Simulation summary

[DD-RSH-CAM] cubic GaAl₃P₄ (P4̄3m), Li_{Ga}, alloy with ordered site occupancies: distance from the Li atom to its nearest neighbour, Al (charge +4) = 2.49 Å, displacement of the Li atom from the lattice site (charge +4) = 2.39 Å, distance from the Li atom to its nearest neighbour, P (charge 0) = 2.36 Å, displacement of the Li atom from the lattice site (charge 0) = 0.03 Å, distance from the Li atom to its nearest neighbour, P (charge -1) = 2.37 Å, displacement of the Li atom from the lattice site (charge -1) = 0.05 Å